{"formula": "CsTlIF2", "sg": "Imm2", "xc": "PBEsol", "reciprocal of the direction-averaged inverse hole effective mass [m_0]": 0.647}
{"formula": "HgZn4S5", "sg": "R3m", "case": "-0.5% uniaxial strain along [1-100]", "xc": "MACE-MPA-0 (machine-learned potential)", "energy difference ΔE with respect to the unstrained lattice [meV/atom]": 0.119, "uniaxial stress (tension positive) [GPa]": -0.356}